Computed values

Within ensemble Monte Carlo (on r2SCAN's valleys corrected by HSE06, with an input set by hand), orthorhombic germanium disulphide [Cmc2₁] (bands: hse06, direction: fastest, kelvin: 300, field: 100, length: 50, deformation: 1.41) (remark: with an input chosen by hand, with couplings borrowed from higher states) is found to have an electron drift mobility in the field direction from Monte Carlo simulation of 210 cm² V⁻¹ s⁻¹. Within ensemble Monte Carlo (on r2SCAN's valleys corrected by HSE06, with an input set by hand), monoclinic ZnBeS₂ [Cm] (bands: hse06, direction: fastest, kelvin: 300, field: 100, length: 50, mass: 0.23, alpha: 1.16) (remark: with an input chosen by hand) is found to have an electron drift mobility in the field direction from Monte Carlo simulation of 260 cm² V⁻¹ s⁻¹. Within ensemble Monte Carlo (on r2SCAN's valleys corrected by HSE06), orthorhombic InAlP₂ [Pmn2₁] (bands: hse06, direction: fastest, kelvin: 300, field: 100, length: 50) is found to have an electron drift mobility in the field direction from Monte Carlo simulation of 620 cm² V⁻¹ s⁻¹. Within ensemble Monte Carlo (on r2SCAN's valleys corrected by HSE06), monoclinic MgGeSe₃ [Pm] (bands: hse06, direction: fastest, kelvin: 300, field: 100, length: 50) (remark: with couplings borrowed from higher states) is found to have an electron drift mobility in the field direction from Monte Carlo simulation of 290 cm² V⁻¹ s⁻¹.